Simulation summary

In experiments on HfO2 (P21/c), the formation enthalpy is -1144.7 kJ/mol (monoclinic, 298 K).
Task: estimate the LDA result for monoclinic HfO2 (P21/c) (remark: doubtful: it includes the strain energy of another functional's geometry).
Answer: formation energy per atom -3.99 eV atom⁻¹

Q: What does r2SCAN give for PbCo3Ti3Si2 (P-62m)?
A: The formation energy per atom is -0.42 eV atom⁻¹.